[PBEsol on HSE06 geometries] monoclinic HfO2 [P21/c], Mg on Hf's site next to N on O's site, charge 0, spin 1/2, on the O site with 3 Hf at a mean 2.08 Å, about C1 symmetry: net spin on all the Hf atoms = 0.01 electrons, net spin on all the Mg atoms = 0.01 electrons, net spin on all the N atoms = 0.63 electrons, net spin on all the O atoms = 0.34 electrons
[HSE06] HfZrO4 [Pc], lanthanum-titanium pair (La_Zr–Ti_Hf), polar orthorhombic phase, Hf and Zr in alternate (001) planes, charge 0, spin 1/2, about C1 symmetry (remark: a lower, rearranged state exists): net spin on all the Hf atoms = 0.00 electrons, net spin on all the La atoms = 0.02 electrons, net spin on all the O atoms = 1.03 electrons, net spin on all the Ti atoms = -0.03 electrons, net spin on all the Zr atoms = -0.02 electrons